amorphous HfO2 with 6.7 OH groups/nm², Hf atom (in C12H33HfN4; bonded to 4 N, and to 2 O of the surface) of reacted Hf(NEtMe)4 (turned into C12H33HfN4 (with H from the slab, on O)), at a coverage of 0.42/nm² by r2SCAN ΔSCF on r2SCAN+rVV10 geometries (remark: its lab check passed, but had no case like this; one small patch, and a learned potential made the glass; its calibration, in a metal, may not carry over; other products may be lower; less sure for a transition metal in a compound) → Hf 4f7/2 binding energy (referenced to the vacuum level of the adsorbate-free surface, calibrated to one measured line) 19.71 eV
SiO2 on Si0.5Ge0.5(001) strained to Si, Si atom (bonded to 3 O at 1.62 to 1.65 Å and 1 Si at 2.56 Å; 1.3 Å from the defect's centre; 1.7 Å into the amorphous SiO2 from the interface) at an O vacancy (charge 0; 2.2 Å into the amorphous SiO2 from the interface) in a stack by HSE06 ΔSCF (remark: atoms' shifts narrowly missed their lab check; one small model of the interface; the alloy is an ordered stand-in; the frozen core made Si's shifts 12% too large in test molecules) → Si 2p BE shift vs. the same atom without the defect -0.54 eV
O-modified TiN(100) (N → 2 O, 11.2 per nm²), initially bare, recoil ejection of Ti from the surface, single recoil event of 11.6 eV, Ti knocked outward at 0° to the surface normal, starting 0.44 Å below the highest atom, 5 Ti-O bonds to the substrate, 0.71 nm² supercell at 0 K by r2SCAN molecular dynamics → potential energy change at 90.08 fs 8.89 eV, potential energy change at 118.15 fs 8.72 eV, potential energy change at 157.45 fs 9.25 eV
In-Zn-O in the amorphous phase (In:Zn at. ratio 2:1), O atom (bonded to 4 In; 3.59 Å from the defect) at interstitial H (charge -1; as H on metal; nearest metals Zn at 1.7 Å, In at 2.1 Å, In at 2.2 Å, In at 3.0 Å and In at 3.0 Å) by HSE06 on r2SCAN geometries (remark: such values missed their lab check; a learned potential made the glass; usually not the lowest form at this charge) → C_Q (e²qQ/h) of ¹⁷O -2.98 MHz
BN (space group F-43m), C on B's site next to interstitial H, charge +1, spin 1/2, about C3v symmetry, nucleus: N with 1 H at 1.04 Å and 3 B at 1.53 Å, 2.31 Å from the atom with the most spin by r2SCAN on HSE06 geometries (remark: in a test radical the isotropic part was over 25% off the all-electron value) → a_iso(¹⁴N) 38.5 MHz, ¹⁴N dipolar HFCC A_dip (A∥ = A_iso + 2A_dip) 14.0 MHz
Si, Cu_i-Sn_Si, charge 0, spin 1/2, about C2v symmetry, nucleus: Si with 4 Si at 2.36 Å, 4.71 Å from the atom with the most spin, mean of 2 alike by PBEsol on HSE06 geometries (remark: probably depends on the cell's size) → Voronoi spin population of the atom 0.005 electrons
the reaction Ni(CO)3* → Ni(CO)2* + CO* on Al-terminated NiAl(100) by harmonic transition-state theory on r2SCAN+rVV10//rev-vdW-DF2 (remark: the same calculation in rev-vdW-DF2 missed its lab check on barriers) → log₁₀ of the forward rate constant kf (s⁻¹) at 200 °C 12.7, log₁₀ of the forward rate constant kf (s⁻¹) at 300 °C 12.6, log₁₀ of the forward rate constant kf (s⁻¹) at 400 °C 12.6, log10 of the site-normalized backward rate constant in s⁻¹ at unit coverages, 300 °C -1.0
bimolecular gas-phase abstraction step CF3 + AlH(CH3)2 → CHF3 + AlH(CH2)(CH3) by ωB97M-V//ωB97X-D3(BJ) → ratio of the Eckart tunneling-corrected to the uncorrected rate constant for the highest TS at 100 °C 5.3, ratio of the Eckart tunneling-corrected to the uncorrected rate constant for the highest TS at 200 °C 2.8, ratio of the Eckart tunneling-corrected to the uncorrected rate constant for the highest TS at 300 °C 2, ratio of the Eckart tunneling-corrected to the uncorrected rate constant for the highest TS at 400 °C 1.7
orthorhombic TiSi (space group Pnma, #62), free-standing [001] NW (diameter 0.82 nm), 18 atoms/cell, cell formula Ti9Si9, 300 K, I ∥ wire axis by DFT-r2SCAN (remark: not checked against measurements; magnetic here, unlike the bulk, perhaps spuriously; another spin state competes; another spin state is nearly tied, and may conduct very differently; very sensitive to the Fermi level; a lower magnetic state may have been missed) → ballistic conductance Gb 1.59 G₀, ballistic conductance per unit cross-sectional area 0.232 ×10¹⁵ S/m², ballistic conductance per unit area relative to bulk 0.999, electrical conductivity normalized to the bulk value for the same constant relaxation time 0.731, percentage of ballistic conductance carried by majority-spin electrons 34 %
α-cristobalite SiO2(101) with an F coverage of 4.9 nm⁻², ligand transfer F* + SnCl4 → Cl* + SnFCl3, which hands Cl to a top Si atom (originally bonded to 3 O and 1 F), surface area of 1.63 nm² per cell by ωB97M-V//r2SCAN+rVV10 with a CCSD(T) cluster correction (remark: r2SCAN+rVV10 missed its lab check on barriers) → reaction barrier with respect to the adsorbed reactant 1.74 eV, relative energy of the transition state, with the separated reactants as zero 1.37 eV, reverse activation energy from the adsorbed products 0.90 eV, maximum energy climb along the path through desorption, from any state to a later one 1.74 eV
cubic C (space group Fd-3m, #227), Sn_C-Be_C, spin-1/2 defect with charge -1 in a roughly C_3v configuration by PBEsol on HSE06 geometries → integrated spin density summed over all Be sites 0.20 electrons, integrated spin density summed over all C sites 0.63 electrons, integrated spin density summed over all Sn sites 0.17 electrons
In-Zn-O in the amorphous phase (In:Zn at. ratio 1:1), In atom (bonded to 5 O; 2.28 Å from the defect) at an O vacancy (charge +2; the missing O was bonded to 4 In; nearest metals In at 2.3 Å, In at 2.5 Å, In at 2.7 Å, In at 2.8 Å and Zn at 3.1 Å) by DFT-r2SCAN (remark: such values missed their lab check, which had only other elements; a learned potential made the glass; includes a lasting rearrangement of the glass) → nuclear quadrupole interaction constant C_Q(¹¹⁵In) 177 MHz, η (EFG) 0.28
reaction Si3H8* → SiH3SiH2* + SiH3* on Ni/Si-terminated NiSi(111) precovered with 1.9 Me-amd per nm², 1.54 nm² cell, Me-amd: N,N'-dimethylacetamidinate by rev-vdW-DF2 (remark: this method missed its lab check on clean surfaces' barriers; the layer rearranges into a higher form than its reference, and a lower one may exist; the search may have missed a lower arrangement of the layer; the barrier may be far too high, as the top wasn't joined to the reactant; no saddle, as the path falls straight to the products) → height of the proposed path's energy maximum above the individually adsorbed products 1.80 eV, Ea,app along the proposed path (gas-phase reactant as reference) 0.02 eV
B diffusion along the coincidence interface of Mo(110) with Si-terminated 3C-SiC(111), 6:5 coincidence cell, rotation angle 19.5°, SiC strained by 2.3% and 0.2% by RPBE (remark: the same calculation in r2SCAN missed its lab check; an idealized interface; some host atoms leave their sites in the lowest form) → energy of the B interstitial relative to the lowest-energy B configuration there 0.00 eV
an N vacancy near the interface of Al2O3 on Al0.25Ga0.75N(0001), 1.5 Å into the Al0.25Ga0.75N from interface 1, the Ga face, (0001), of Al0.25Ga0.75N against Al2O3 by TASK (remark: one site in one model; one charge is only metastable; the defect moves or rebonds away from this site; the same calculation in HSE06 missed its lab check) → thermodynamic charge transition level ε(+1/0) referenced to the Al0.25Ga0.75N valence band maximum 3.84 eV
initially bare Cu(110), then modified (added Cl: 8.4 per nm²), recoil ejection of Cu from the surface, kick along the outward normal to the Cu atom, which has 7 Cu-Cu and 2 Cu-Cl bonds to the surface and lies 1.82 Å below the highest atom, 0.72 nm² cell at 0 K, one trajectory after a recoil of 6.24 eV, the departing fragment being the kicked atoms with any ligands that hung on them, less any that have broken away by r2SCAN molecular dynamics → total on-site magnetic moment of the departing fragment's atoms at 13.57 fs 0.00 μB, total on-site magnetic moment of the departing fragment's atoms at 24.92 fs 0.00 μB, total on-site magnetic moment of the departing fragment's atoms at 39.51 fs 0.00 μB, total on-site magnetic moment of the departing fragment's atoms at 52.2 fs 0.00 μB, total on-site magnetic moment of the departing fragment's atoms at 68.5 fs 0.00 μB, total on-site magnetic moment of the departing fragment's atoms at 86.95 fs 0.00 μB